DFT results

Ti₂In in P6₃/mmc, no. 194 by HISS (remark: without LO-TO splitting) → highest phonon wavenumber at q = 0 (without LO–TO splitting) 289 cm-1
MgAl₂Se₄ in I4̄, no. 82 by SOGGA → ε(0) 8.4